Simulation summary

Within rVV10, a two-dimensional crystal of Hf2TiSe4Te2 (Cm, No. 8) (2 ML) (remark: doubtful) is found to have an electron work function of 5.15 eV.
A neutral vacancy on the In sublattice (site 1 of 3) in Pd6CuIn5 (C2/m, No. 12) (supercell size: 24 atoms, reference: pure elements) was studied in DFT-HSE06 (remark: doubtful: it includes the strain energy of another functional's geometry), where its E_f equals 1.92 eV.
A neutral Ag interstitial in RbAg3Se2 (P-3m1) (36-atom cell, from the pure elements) was studied in DFT-HSE06 (remark: doubtful: it includes the strain energy of another functional's geometry), where its E_f equals 1.69 eV.
Within BLYP, an Ag substitutional on Cd in NiCdF6 (R-3, No. 148) (1 of 4 replaced) is found to have a computed maximum gap around the Fermi energy of 0.780 eV and a computed E_LUMO − E_HOMO of 0.000 eV.
the Gd2Pd2In (100) surface (P4/mbm, No. 127) (film thickness 3.8 Å) was studied in DFT-PBEsol, where its average nearest-neighbour interatomic distance equals 2.706 Å, its z_max − z_min of the slab's atomic positions equals 2.627 Å and its minimum distance between any two atoms equals 2.692 Å.
Within MACE-MPA-0 (machine-learned potential), Rh2Ni (P-3m1, No. 164) is found to have a lowest optical phonon frequency at Γ (imaginary shown as negative) of 71.66 1/cm.
MnGaGe (P4/nmm, No. 129) was studied in DFT-HSE06, where its computed energy band gap equals 0.00 eV.
the Sc6ZnBi2 (10-10) surface (P-62m, No. 189) (film thickness 13.5 Å) was studied in DFT-HSE06, where its computed energy band gap equals 0.00 eV.